First-principles data

According to LAK on r2SCAN geometries, an In atom (neighbours O at 2.11, 2.12, 2.14, 2.23, 2.29 and 2.32 Å; nearest metal Ga at 3.07 Å; 5.43 Å from the defect) at an O vacancy (charge +1; the missing O was bonded to 3 In; nearest metals In at 2.1 Å, In at 2.3 Å, In at 2.4 Å, Ga at 3.6 Å and Zn at 3.7 Å) in amorphous InGaZnO4 of low density (5.53 g/cm³) (remark: a learned potential made the glass; this form is never the stable one in HSE06) has a local s spin magnetization inside the PAW sphere of 0.004 electrons, a spin-up minus spin-down p occupancy of the atom's PAW sphere of 0.001 electrons and a local d spin magnetization in the PAW sphere of 0.001 electrons.